Computed values

GaNi₂Y, (112̄0)-oriented film, ca. 12 Å thick, in the ordered crystal's own setting, outermost Ga sites occupied by In
functional: PBEsol
work function: 4.3 eV

Ni₈Ir₂Fe(100) (C2/m, No. 12), 12.3 Å thick film
functional: BLYP
density of states within about 0.2 eV of the Fermi level: 1.259 states/eV per atom
spin polarisation near the Fermi level: -36.05 %
largest spin moment on one atom: 2.797 μB

Al₄In₄N₂As₃P₃ (Cm, No. 8)
functional: r2SCAN
density: 4.541 g/cm³
mean distance to the nearest neighbour: 2.237 Å
lattice constant a: 13.37 Å
lattice constant b: 7.876 Å
lattice constant c: 7.775 Å
β of the conventional cell: 125.4 °

Au₂NiPt₃Co₂ (P1̄, No. 2)
functional: PBEsol
magnetic moment: 0.6 μB/atom

Bi₅Ba₈Te (I4̄, No. 82), P dopant on a Bi site (PBi) (site 2 of 2), 1-in-10 replacement
functional: HSE06
density of states within about 0.4 eV of the Fermi level: 0.585 states/eV per atom

ZrPbO4 (I41md)
functional: TASK
calculated smallest direct gap: 1.881 eV

Fe₃Ta₂La(110) (P4/mmm, No. 123), 6.4 Å thick film
functional: r2SCAN
remark: doubtful: the reference from which the result counts may be unsound
surface energy: 1.5 J/m2

PdTiGe (P6̄2m, No. 189), Pb dopant on a Ge site (PbGe) (next to 6 Pd and 3 Ti), 16.7% Pb substitution
functional: r2SCAN
remark: doubtful: the average over energy may be far from the value at the Fermi level itself, and can even change the other way
density of states within about 0.4 eV of the Fermi level: 0.597 states/eV per atom